Computed values

Q: What does scalar-relativistic ωB97M-V give for an isolated pair of neutral Ne and P atoms (lowest electronic state found, relative to the separate atoms) (remark: not checked against measurements)?
A: The interaction energy at a separation of 2.4 Å is 0.434 eV, the interaction energy at a separation of 2.6 Å is 0.218 eV, the interaction energy at a separation of 2.8 Å is 0.106 eV and the interaction energy at a separation of 3 Å is 0.048 eV.

Task: estimate the PBEsol ΔSCF on r2SCAN+rVV10 geometries result for a Si atom (bonded to 4 F, and to O of the surface) of intact adsorbed SiF4 on a-InGaZnO4 with OH coverage of 6.9 nm⁻² (coverage 0.86 per nm²) (remark: not checked against measurements; one small patch, and a learned potential made the glass; the surface is metastable, as it has a lower form; a bond of the surface opens).
Answer: shift in Si 2p3/2 core ionisation energy relative to silicon attached to 4 F in SiF4 gas -3.34 eV

Task: estimate the rev-vdW-DF2//r2SCAN+rVV10 result for the etch step (*N)2(*NH)SiF + H2O(g) → (*N)(*NH)SiF(OH) + *NH (H2O breaking the Si-N back bond (to *N)) on NH2/NH-terminated β-Si3N4(0001) (6.0 and 6.0 nm⁻², respectively) (1.50 nm² cell) (remark: not checked against measurements).
Answer: energy of adsorption before the reaction step (negative if bound) -0.40 eV, ΔE from the separated reactants to the product 0.40 eV and reaction energy relative to the separated reactants, at the most favorable site found -0.08 eV

Q: What does r2SCAN+rVV10 give for Sr adatom on a free-standing 1T-SnS2 monolayer with a nearest-neighbour S divacancy across the layer, one vacancy in the top and one in the bottom face (at the transition state for passing through)?
A: The energy required to deform the sheet is 2.34 eV.

Task: estimate the r2SCAN+rVV10 result for a C atom (bonded to 3 H and O) of intact adsorbed MeOH on clean (110) surface of molybdenum (coverage 0.89 per nm²) (remark: at best metastable, as a reacted form is lower).
Answer: length of the C–H bond 1.09 Å, length of the C–O bond 1.44 Å and height relative to the topmost heavy atom of the surface before adsorption 3.3 Å

Task: estimate the RPBE//rev-vdW-DF2 result for CH3Cl* → CH3* + Cl* on the Al-terminated RuAl(100) surface (remark: not checked against measurements).
Answer: ΔEr (each adsorbed species calculated separately) -2.35 eV

Task: estimate the LC-ωPBE-D3(BJ)/SMD//B3LYP-D4 result for the aqueous cleavage of the Si-O bond of SiF2-O in the ring SiF2O(SiH2O)4 (a cluster model of SiO2) by HF (3 further explicit waters, etchant at 1 mol/L, an alternative to the lowest path found, associative path) (remark: this method missed its lab check).
Answer: Gibbs free energy of activation ΔG‡ at 25 °C for the greatest climb from the reactants or any previously reached minimum 47.8 kJ/mol

Task: estimate the r2SCAN+rVV10 result for an m-Hf0.5Zr0.5O2 (011) slab in vacuum (P21/c, 8 cation layers) (Hf and Zr in alternate planes, with 3 × (O replaced by 2 F) on each face per 38 Å² cell) (remark: not checked against measurements).
Answer: relative change in interlayer spacing from the bulk value for cation layers 1 and 2 (layer 1 at the face with the higher vacuum level) 12.4 %, relative change in interlayer spacing from the bulk value for cation layers 2 and 3 (layer 1 at the face with the higher vacuum level) -3.5 %, relative change in interlayer spacing from the bulk value for cation layers 3 and 4 (layer 1 at the face with the higher vacuum level) 1.0 %, relative change in interlayer spacing from the bulk value for cation layers 4 and 5 (layer 1 at the face with the higher vacuum level) -0.8 %, relative change in interlayer spacing from the bulk value for cation layers 5 and 6 (layer 1 at the face with the higher vacuum level) 0.9 % and relative change in interlayer spacing from the bulk value for cation layers 6 and 7 (layer 1 at the face with the higher vacuum level) -3.4 %

Q: What does HSE06 on r2SCAN+rVV10 geometries give for wurtzite Al0.75Sc0.25N with compensating vacancies on 4.17% of the cation sites and compensating vacancies on 4.17% of the N sites (stress-free, one quasi-random Al34Sc12N46 cell, uniform polarization reversal through the layered hexagonal structure) (remark: not checked against measurements)?
A: The activation barrier for ferroelectric switching is 74.7 meV per formula unit.

Task: estimate the r2SCAN+rVV10//rev-vdW-DF2 result for the reaction Cu(iPr-amd)* → Cu* + iPr-amd* on Al-terminated θ-CuAl2(001) precovered with 15.9 Al per nm² (1.83 nm² cell, iPr-amd: N,N'-diisopropylacetamidinate) (remark: the same calculation in rev-vdW-DF2 missed its lab check on clean surfaces' barriers; the barrier may be too high, as the path starts above the reactants' lowest state; the saddle has no imaginary mode on a rigid slab).
Answer: barrier height from the adsorbed reactant to the transition state 0.46 eV, transition-state energy relative to the gas-phase reactant -4.72 eV and transition-state destabilisation relative to the clean surface, both energies referenced to the gas (positive = less stable) -0.78 eV

Task: estimate the r2SCAN-D4//ωB97X-D3(BJ) result for gaseous SeMe(SMe) (name: (methanethiolato)(methyl)selenium) (remark: not checked against measurements).
Answer: first vertical ionization energy 8.45 eV, adiabatic ionisation energy 7.67 eV, electron affinity E(optimized neutral) − E(optimized anion) 0.50 eV and first VDE of the corresponding monoanion 1.73 eV

Task: estimate the rev-vdW-DF2//r2SCAN+rVV10 result for the etch step H2O2(g) → H2O (near the surface, with no covalent bond to it) + O (on its neighbour Si and a further Si), with the surface's Si-Si parted (the first reaction of H2O2 near the Ge-Si back bond of (*Si)2(*SiH)GeH; Ge in place of the reacting Si atom) on Si(100)-(2×1), with one H on each dimer atom (1.18 nm² cell) (remark: not checked against measurements).
Answer: energy of adsorption before the reaction step (negative if bound) -0.26 eV and ΔE from the separated reactants to the product -4.65 eV

Q: What does RPBE//r2SCAN+rVV10 give for the reaction O-H* + Hf(NMe2)4 → O-Hf(NMe2)3* + HNMe2 (first ligand exchange) on monoclinic HfO2(001) ALD starting surface with 7.6 bridging hydroxyls (OH) per nm² (1.06 nm² cell) (remark: r2SCAN+rVV10 missed its lab check on barriers; a barrierless path may exist; a lower path may exist)?
A: The overall activation energy, largest rise from any state to a later one, with desorption included is 1.60 eV.

Task: estimate the PBEsol ΔSCF on r2SCAN geometries result for the vacancy-Ge pair (VO–GeGa) in beta-Ga2O3 (charge +1, on the O site with 3 Ga at 1.84 to 1.94 Å and the Ga site with 4 O at 1.84 to 1.87 Å, atom: O with 1 Ge at 1.84 Å and 2 Ga at 1.88 to 2.00 Å, 1.8 Å from the defect) (remark: such values missed their lab check).
Answer: O 1s XPS chemical shift vs. the equivalent site in the defect-free crystal 0.49 eV and O 1s binding energy minus its site-averaged value in the defect-free lattice 0.60 eV

Q: What does RPBE ΔSCF on r2SCAN+rVV10 geometries give for a C atom (bonded to H, C and N; the lower in binding energy of 2 such) of gaseous imidazole (isolated molecule)?
A: The EB(C 1s) (E_vac = 0, calibrated to one experimental line) is 290.75 eV and the shift in C 1s core ionisation energy relative to carbon attached to 4 H in CH4 gas is -0.09 eV.

Task: estimate the scalar-relativistic r2SCAN result for an isolated neutral N–Ag atom pair (lowest electronic state found, spin-unrestricted).
Answer: total spin squared ⟨S²⟩ at an interatomic distance of 0.15 Å 2.01, total spin squared ⟨S²⟩ at an interatomic distance of 0.2 Å 2.01, total spin squared ⟨S²⟩ at an interatomic distance of 0.25 Å 2.01, total spin squared ⟨S²⟩ at an interatomic distance of 0.3 Å 2.01, total spin squared ⟨S²⟩ at an interatomic distance of 0.35 Å 2.01 and total spin squared ⟨S²⟩ at an interatomic distance of 0.4 Å 2.01